We ran LAK on r2SCAN geometries on an In atom (bonded to 6 O; 3.97 Å from the defect) at an O vacancy holding one H (charge -1; as H on metal; the missing O was bonded to 1 In, 1 Ga and 2 Zn; nearest metals Ga at 1.7 Å, Zn at 1.9 Å, In at 2.1 Å, Zn at 2.2 Å and Zn at 3.4 Å) in InGaZnO₄ quenched into the amorphous state at 270 K ps⁻¹ (remark: such values missed their lab check, which had only other elements; a learned potential made the glass; metals trap two of the electrons, and in HSE06 such forms are almost never as stable as charge +1) and found that its ¹¹⁵In quadrupolar coupling constant C_Q is -215 MHz. When C_O with added H near the a-Al₂O₃/a-InGa₃Zn₂O₈ interface (1.0 Å into the amorphous InGa3Zn2O8 from interface 1) is calculated with TASK (remark: one site in one model; a metastable level in HSE06; includes a wider rearrangement of the stack; the same calculation in HSE06 missed its lab check), the (0/-1) charge transition level above the a-InGa₃Zn₂O₈ VBM is 1.49 eV.